First-principles data

According to hybrid DFT (HSE06), ordered AgZn₂Al₀.₅Ga₀.₅O₄ (space group Amm2) has a ΔE_mix vs. I4̄2m AgZn₂AlO₄ and I4̄2m AgZn₂GaO₄ of 0.990 meV per atom.